cubic SrTiO3 (Pm-3m) doped with Ge on 12.5% of the Ti sites (2.1×10²¹ cm⁻³), periodic array of neutral dopants, at the undoped r2SCAN lattice, site symmetry m-3m | DFT (r2SCAN) (remark: not checked against measurements) | average distance from Ge to its nearest neighbors: 1.918 angstrom | displacement of the Ge atom from its ideal lattice site: 0.00 angstrom | average first-nearest-neighbor (1NN) distance at the host site prior to substitution: 1.953 angstrom
Ge-doped MgZnO2 (Pmc2₁), 6.25% Ge_Mg, 1.3×10²¹ cm⁻³, ordered alloy, periodic array of neutral dopants, at the undoped r2SCAN lattice, site symmetry m | DFT (r2SCAN) (remark: not checked against measurements) | average distance from Ge to its nearest neighbors: 2.155 angstrom | d_min(Ge–NN): 1.939 angstrom | length of the longest bond between germanium and its nearest neighbours: 2.797 angstrom | displacement of the Ge atom from its ideal lattice site: 0.08 angstrom | average first-nearest-neighbor (1NN) distance at the host site prior to substitution: 1.964 angstrom